First-principles data

formula & symmetry & theory & result \\
\hline
RbPbRhCl6 & P312 & r2SCAN+rVV10 & average net Bader charge per Rb atom 0.88 e; average net Bader charge per Pb atom 1.33 e; average net Bader charge per Rh atom 1.05 e; average net Bader charge per Cl atom -0.54 e \\
La₂MgSn₂ & P4/mbm & r2SCAN & average net Bader charge per La atom 1.30 e; average net Bader charge per Mg atom 0.87 e; average net Bader charge per Sn atom -1.74 e \\
BaBiPd₂Sn & P2₁/m & r2SCAN+rVV10 & average net Bader charge per Ba atom 1.29 e; average net Bader charge per Pd atom -0.73 e; average net Bader charge per Sn atom 0.24 e; average net Bader charge per Bi atom -0.06 e \\
CsSSeU & R3m & r2SCAN+rVV10 & average net Bader charge per Cs atom 0.76 e; average net Bader charge per U atom 1.87 e; average net Bader charge per Se atom -1.27 e; average net Bader charge per S atom -1.36 e \\
monoclinic bismuth titanate & - & r2SCAN & average net Bader charge per Bi atom 2.00 e; average net Bader charge per Ti atom 2.31 e; average net Bader charge per O atom -1.24 e \\
LuZn2 & Imma & r2SCAN & average net Bader charge per Lu atom 1.57 e; average net Bader charge per Zn atom -0.78 e \\
LiSrBS3 & Pnma & r2SCAN & average net Bader charge per Li atom 0.90 e; average net Bader charge per Sr atom 1.57 e; average net Bader charge per B atom 1.70 e; average net Bader charge per S atom -1.39 e \\
Cl₆PbSr₂ & P4₂/mnm & r2SCAN+rVV10 & average net Bader charge per Sr atom 1.64 e; average net Bader charge per Pb atom 1.37 e; average net Bader charge per Cl atom -0.78 e \\
Cl₇ThTl₃ & Cm & r2SCAN+rVV10 & average net Bader charge per Tl atom 0.76 e; average net Bader charge per Th atom 2.62 e; average net Bader charge per Cl atom -0.70 e \\
Mo₁₂PtSi₃ & Pmmm & r2SCAN & average net Bader charge per Mo atom 0.28 e; average net Bader charge per Pt atom -1.44 e; average net Bader charge per Si atom -0.63 e \\
I₆KNa₂Tl₃ & C2/m & r2SCAN+rVV10 & average net Bader charge per K atom 0.81 e; average net Bader charge per Na atom 0.87 e; average net Bader charge per Tl atom 0.59 e; average net Bader charge per I atom -0.72 e \\
C₁₈H₁₇N₃O₂ & P1̄ & r2SCAN+rVV10 & average net Bader charge per C atom 0.10 e; average net Bader charge per H atom 0.06 e; average net Bader charge per O atom -0.51 e; average net Bader charge per N atom -0.61 e \\
3R-tantalum carbosulfide & R3̄m & r2SCAN+rVV10 & average net Bader charge per Ta atom 1.94 e; average net Bader charge per C atom -2.04 e; average net Bader charge per S atom -0.92 e \\
YScNi2Sb2 & Pm & r2SCAN & average net Bader charge per Y atom 1.62 e; average net Bader charge per Sc atom 1.55 e; average net Bader charge per Ni atom -0.80 e; average net Bader charge per Sb atom -0.79 e \\
Ga₇Pd₁₂Sr₂ & P6̄ & r2SCAN & average net Bader charge per Sr atom 1.41 e; average net Bader charge per Pd atom -0.49 e; average net Bader charge per Ga atom 0.44 e \\
C10H7Br5O & P-1 & r2SCAN+rVV10 & average net Bader charge per C atom 0.10 e; average net Bader charge per H atom 0.07 e; average net Bader charge per O atom -1.16 e; average net Bader charge per Br atom -0.07 e \\
Au₅Mn₃ & C2/m & r2SCAN & average net Bader charge per Mn atom 1.01 e; average net Bader charge per Au atom -0.61 e \\
Zr3AuO & Cmcm & r2SCAN & average net Bader charge per Zr atom 1.26 e; average net Bader charge per Au atom -2.27 e; average net Bader charge per O atom -1.52 e \\
VNiPt4 & Cmmm & r2SCAN & average net Bader charge per V atom 1.45 e; average net Bader charge per Ni atom 0.26 e; average net Bader charge per Pt atom -0.43 e \\
Cu₂S₂Se₂SiZn & C2 & r2SCAN & average net Bader charge per Cu atom 0.48 e; average net Bader charge per Zn atom 0.90 e; average net Bader charge per Si atom 2.37 e; average net Bader charge per Se atom -0.96 e; average net Bader charge per S atom -1.15 e \\
K2In2Se3 & C2/m & r2SCAN+rVV10 & average net Bader charge per K atom 0.81 e; average net Bader charge per In atom 0.78 e; average net Bader charge per Se atom -1.06 e \\
CsGeTe₅Tl & I4/mcm & r2SCAN+rVV10 & average net Bader charge per Cs atom 0.76 e; average net Bader charge per Tl atom 0.44 e; average net Bader charge per Ge atom 0.47 e; average net Bader charge per Te atom -0.33 e \\
Ca2MnIrO6 & C2/m & r2SCAN+U & average net Bader charge per Ca atom 1.61 e; average net Bader charge per Mn atom 1.93 e; average net Bader charge per Ir atom 1.89 e; average net Bader charge per O atom -1.17 e \\
Rh₄Sc₅Si₁₀ & P4/mbm & r2SCAN & average net Bader charge per Sc atom 1.60 e; average net Bader charge per Rh atom -1.73 e; average net Bader charge per Si atom -0.11 e \\